Simulation summary

Formula & Space group & System & Theory & Remark & Result \\
\hline
Hf₄CN₃(110) slab & No. 123 & slab thickness = 9.1 Å & HSE12s & doubtful: it includes the strain energy of another functional's geometry & surface energy 1.66 J/m² \\
Hf₆C₃N₂O & No. 12 & - & DFT-LDA & - & density of states within about 0.4 eV of the Fermi level 0.239 states/eV per atom \\